* (100)-oriented ScAg8 surface (I4/mmm, no. 139), 8.6 Å film: PBEsol surface energy γ 1.18 J/m2